an O vacancy with one H inside, in amorphous InZnO (cation ratio In:Zn = 1:3) (mean over sites) was studied in DD-PBE0 + transition-state theory with r2SCAN prefactors (remark: a learned potential made the glass; not checked against measurements; in r2SCAN it would probably ionise first at some sites), where its log10 k_hop(100 °C) in s⁻¹, minimum-E_a transfer of H from a metal cation to a lattice oxygen giving OH, charge state +1 equals -2.4, its log10 k_hop(250 °C) in s⁻¹, minimum-E_a transfer of H from a metal cation to a lattice oxygen giving OH, charge state +1 equals 2.0 and its log10 k_hop(400 °C) in s⁻¹, minimum-E_a transfer of H from a metal cation to a lattice oxygen giving OH, charge state +1 equals 4.5.
low-density amorphous InGaZnO4 (mass density 5.24 g/cm³) containing an H_i defect (mean over sites) was studied in HSE06 (relaxed in HSE06) + transition-state theory with r2SCAN prefactors (remark: a learned potential made the glass; not checked against measurements; in r2SCAN it would probably ionise first at some sites), where its base-10 logarithm of the transition-state-theory rate (per second) of the lowest-barrier H hop between metal neighbors, q = -1, 100 °C equals 3.5, its base-10 logarithm of the transition-state-theory rate (per second) of the lowest-barrier H hop between metal neighbors, q = -1, 250 °C equals 6.2 and its base-10 logarithm of the transition-state-theory rate (per second) of the lowest-barrier H hop between metal neighbors, q = -1, 400 °C equals 7.7.
an O vacancy with one H inside, in amorphous InGaO (cation ratio In:Ga = 2:1) (mean over sites) was studied in r2SCAN + transition-state theory (remark: a learned potential made the glass; not checked against measurements; in r2SCAN it would probably ionise first at some sites), where its log10 k_hop(100 °C) in s⁻¹, minimum-E_a transfer of H from a metal cation to a lattice oxygen giving OH, charge state +1 equals -1.9, its log10 k_hop(250 °C) in s⁻¹, minimum-E_a transfer of H from a metal cation to a lattice oxygen giving OH, charge state +1 equals 2.3 and its log10 k_hop(400 °C) in s⁻¹, minimum-E_a transfer of H from a metal cation to a lattice oxygen giving OH, charge state +1 equals 4.8.
an intact H2 molecule in the interstitial space of amorphous In–Ga–Zn oxide (In/Ga/Zn = 4/1/1) (mean over sites beside voids) was studied in HISS + transition-state theory with r2SCAN prefactors (remark: a learned potential made the glass; not checked against measurements), where its log10 of the lowest-barrier reaction rate (per second) from H2 to metal-bound H and hydroxyl at 100 °C in charge state 0 equals 5.1, its log10 of the lowest-barrier reaction rate (per second) from H2 to metal-bound H and hydroxyl at 250 °C in charge state 0 equals 7.1 and its log10 of the lowest-barrier reaction rate (per second) from H2 to metal-bound H and hydroxyl at 400 °C in charge state 0 equals 8.2.